Calculated properties

With r²SCAN, we obtain for Ba3AlN3 (P21/c) an average volume of barium atoms by Bader partitioning of 25.1 Å³, an average volume of aluminum atoms by Bader partitioning of 4.3 Å³ and an average volume of nitrogen atoms by Bader partitioning of 19.4 Å³.

Calculations on tetragonal Bi<sub>2</sub>Cu<sub>2</sub>InO<sub>4</sub>S<sub>2</sub> (#139) with r2SCAN+rVV10 yield a ⟨q<sub>Bader</sub>⟩(Bi) of 1.84 e, a ⟨q<sub>Bader</sub>⟩(Cu) of 0.55 e, a ⟨q<sub>Bader</sub>⟩(In) of 2.02 e, a ⟨q<sub>Bader</sub>⟩(O) of -1.25 e and a ⟨q<sub>Bader</sub>⟩(S) of -0.90 e.

With r²SCAN, we obtain for cubic Ba<sub>4</sub>CaSn<sub>3</sub>O<sub>12</sub> (#229) a stiffness matrix element C<sub>11</sub> of 236 GPa, a stiffness matrix element C<sub>12</sub> of 66.6 GPa and a stiffness matrix element C<sub>44</sub> of 51.4 GPa.

With r2SCAN shifted to the HSE06 gap + spin-orbit coupling, we obtain for orthorhombic Zr<sub>2</sub>At<sub>3</sub>Cl<sub>3</sub> (#38) an optical absorption edge at 10 μm⁻¹ (direct transitions only) of 0.83 eV and a theoretical maximum power conversion efficiency of a 0.5 μm thick solar cell from direct absorption of 21.7 %.